Q: What does r²SCAN + T-matrix give for interstitial Au in beta-Si3N4 in P63/m (charge +1) (remark: not checked against measurements; the defect's scattering is probably a little low; a charged defect's resonance can depend on the cell's size; this method makes the pure crystal's conductivity far too high)?
A: The lowest phonon scattering resonance frequency (sharp or broad) from phase-shift analysis is 1.5 THz.

Task: estimate the r²SCAN+rVV10//rev-vdW-DF2 result for Al(CH3)2Cl adsorbed on F-precovered (13.0 nm⁻²) Al-terminated RuAl(100) (slab area 1.07 × 10⁻¹⁴ cm² per cell) (remark: the same calculation in rev-vdW-DF2 missed its lab check on clean surfaces; the surface itself rearranges; the layer rearranges into a higher form than its reference, and a lower one may exist; an adsorbed state may be short-lived).
Answer: energy of adsorption (negative = exothermic) -1.75 eV

Q: What does r²SCAN+rVV10 give for the band of the scissor of OH2 bonded to Y (one mode per cell) at the reacting site after the step Y-O-H* + HfCl4 → Y-O-HfCl3* + HCl (earlier: YCp3 binds at O-H and loses Cp as CpH, then H2O replaces the grafted group's Cp with OH, releasing CpH (twice)) on α-cristobalite SiO2(101) with a single-silanol density of 4.9 nm⁻² (computational cell 1.6 nm² in area) (remark: not checked against measurements; one OH had gained or lost an atom beforehand, which the equation doesn't show; the product may have lower forms)?
A: The surface-normal component of the infrared intensity per cell is 21 km/mol.

Q: What does RPBE give for a Si dangling bond (backed by three Si, a centre of the Pb family) near the interface of SiO2 on a Si(001) substrate (0.9 Å into the Si from interface 1, total charge 0, reaction: Si• + H2 → Si-H + H) (remark: one path at one site in one model; the released atom ends up bonded, not free; the same calculation in HSE06 missed its lab check)?
A: The activation energy of the forward reaction is 0.38 eV.